First-principles data

With HSE06, we obtain for Ag_Pt in Hf₂NiPtSi₂ [R3m, rhombohedral] (1 in 4) a calculated widest DOS gap near the Fermi level EF of 0.843 eV and a calculated gap between the highest occupied and lowest unoccupied levels of 0.000 eV.
With PBEsol, we obtain for Er_Ba in SrSi2-type BaSi₂ (1 in 8) a unit-cell parameter a of 6.611 Å, a ⟨dNN⟩ (dopant site, 8-fold coordination) of 3.222 Å and a relative change in volume per atom of -2.354 %.
With r2SCAN+D3(BJ), we obtain for the (11-20) surface of Ga5NP3As [R3m] (7.5 Å film) an E_surf of 0.76 J m-2.
Calculations on a neutral N vacancy (site 3 of 5) in InGa3AlN5 [R3m] (40-atom cell, from the pure elements) with r²SCAN yield a formation enthalpy of 3.77 eV.
Calculations on Fr2NiH2F2 [Fmmm] with PBEsol yield a CBM effective mass of 1.15 mₑ.
With HISS, we obtain for a neutral Ca vacancy in CaLaZn [I4mm] (27-atom cell) a density of electronic states g(E) within roughly 0.4 eV on either side of the Fermi level of 0.880 states/eV per atom.
Calculations on O₄TiV(110) [Pmma, orthorhombic] (6.6 Å film) with WC yield a magnetic moment of 0.16 μ_B/atom.
Calculations on Ni3Pd5Se8 [C2/m] with vdW-DF-cx (remark: doubtful: it includes the strain energy of another functional's geometry) yield a formation energy per atom of -0.18 eV per atom.